lanthanum tantalate (LaTaO₄) (space group Cmc2₁, orthorhombic), biaxial ε∥ = -3%, (100) plane by HSE -> longest La–X distance (X = first-shell neighbor) 2.853 angstrom, strain perpendicular to the (100) plane 1.514 %